Simulation summary

With r²SCAN, we obtain for Ag3In2Ga (space group Cmcm) an electronic density of states at the Fermi level N(E_F) of 0.35 per eV per atom.
With r²SCAN, we obtain for Y4SnCBi (space group Cmcm) an electronic density of states at the Fermi level N(E_F) of 0.58 per eV per atom.